reaction CF2I2(g) → CF2I(g) + I(g) by CCSD(T)//ωB97X-D3(BJ) (remark: not checked against measurements) => BDE(0 K) 1.98 eV